DFT-LDA gives MgHgS2 (R-3m) an orientationally averaged effective hole mass (harmonic average) of 0.720 m₀, a second-order elastic constant C11 of 64.21 GPa, a second-order elastic constant C12 of 39.69 GPa, a second-order elastic constant C13 of 44.53 GPa and a second-order elastic constant C33 of 246.7 GPa.
DFT-LDA predicts that Y2CBr2 (R-3m) (+1.2% shear, axes [11-20] and [0001]) has a lowest ω_opt(Γ) (< 0 if imaginary) of 81.67 1/cm.
DFT (r2SCAN) predicts that ScMnCo4 (F-43m) has a net magnetization of 1.64 Bohr magnetons per atom.
DFT (r2SCAN) gives PtTe2 (P-3m1) (under uniaxial strain of -1% in the [11-20] direction) an average transverse strain of 0.516 %.
hybrid DFT (HSE06) gives Cs2K2ZnSb2 (R-3m) a lowest ω_opt(Γ) (< 0 if imaginary) of 24.83 1/cm.
DFT (r2SCAN) predicts that Li3CoO4 (Cmmm) (remark: not the ground state) has a largest local magnetic moment (spin contribution) of 1.262 μB.
hybrid DFT (HSE06) gives LiSr4B3N6 (Im-3m) a calculated lowest direct bandgap of 4.179 eV.
BEEF-vdW gives CdHgSe2 (P4/mmm) (remark: without LO-TO splitting) a highest Γ-point phonon frequency of 143 1/cm.
r2SCAN+rVV10 predicts that MnCuZn6 (P4/mmm) ((001) plane strained biaxially by +2%, remaining dimensions unchanged) has a net magnetization of 0.43 Bohr magnetons per atom.
DFT (r2SCAN) predicts that AgGeTaO5 (C2/c) (remark: doubtful) has an orientationally averaged effective hole mass (harmonic average) of 4.512 m₀.
r2SCAN+D4 predicts that Cs4SeS5 (Cm) has a one-third of the trace of the high-frequency dielectric tensor of 3.667 and an orientationally averaged refractive index in the long-wavelength limit of 1.915.
MACE-MPA-0 (machine-learned potential) predicts that Ge4O2SBr2 (C2/m) has a formation energy from the elements of -0.83 eV per atom.
PET-MAD-S 1.6 (machine-learned potential) predicts that AgIn2AsS2 (I-4m2) has a volume of 25.9 Å³/atom.
r2SCAN+D3(BJ) predicts that Mo3SnS7Te (P3m1) (under uniaxial strain of -0.5% in the [1-100] direction) has a lowest ω_opt(Γ) (< 0 if imaginary) of 16.22 1/cm.
HSE06+D3(BJ) predicts that Sc2ZrN2 (R-3m) has a formation energy from the elements of -1.75 eV per atom.
DFT (r2SCAN) predicts that In2NSb (Pmc21) has a volume of 23.8 Å³/atom.